DFT results

TaW3Se4Te4 (space group Pmm2) | r²SCAN (remark: doubtful: it includes the strain energy of another functional's geometry) | formation energy -0.42 eV/atom
Al3Pt2Nb (space group P4/mmm) | PET-OMAD-S (machine-learned potential) | shear modulus (Hill average) 55.35 GPa | Young's modulus (Hill average) 149.9 GPa | elastic constant C11 225.2 GPa | elastic constant C12 136.6 GPa | elastic constant C13 152.8 GPa | elastic constant C33 204.7 GPa
V3CrW2 (space group Amm2) | SevenNet-0 (machine-learned potential) | formation energy -0.19 eV/atom
CaMn2Bi2 (space group P-3m1) | SevenNet-0 (machine-learned potential) (remark: not the ground state) | lowest optical phonon at the zone centre (negative if imaginary) 23.47 cm⁻¹